Computed values

## CoTe2 (Pa-3)
LDA results
remark: doubtful: it includes the strain energy of another functional's geometry
relative total energy (Pnnm phase taken as zero): 12.16 meV/atom